Calculated properties

compound  space group  method  result
ordered CdInAl0.5Ga0.5O4  R3m, No. 160  GGA-PBEsol  density 6.457 g/cm³; mean distance to the nearest neighbour 2.016 Å; lattice constant a 3.348 Å; lattice constant c 53.97 Å; mean distance from Al to its 5 nearest neighbours 1.904 Å; mean distance from Ga to its 5 nearest neighbours 1.942 Å
In3GaScAlN6  Cm, No. 8  r²SCAN  density 5.728 g/cm³; mean distance to the nearest neighbour 2.007 Å; lattice constant a 17.71 Å; lattice constant b 3.395 Å; lattice constant c 5.496 Å; β of the conventional cell 90.05 °
AlIn7Te2Se3S3  P3m1  PBE+D3(BJ)  density 5.132 g/cm³; mean distance to the nearest neighbour 2.633 Å; lattice constant a 4.005 Å; lattice constant c 33.05 Å; mean distance from In to its 4 nearest neighbours 2.695 Å; mean distance from Al to its 4 nearest neighbours 2.501 Å
MgZn3O4  Pm-3m  r²SCAN  density 6.135 g/cm³; mean distance to the nearest neighbour 2.127 Å; lattice constant a 4.254 Å; mean distance from Zn to its 6 nearest neighbours 2.127 Å; mean distance from Mg to its 6 nearest neighbours 2.127 Å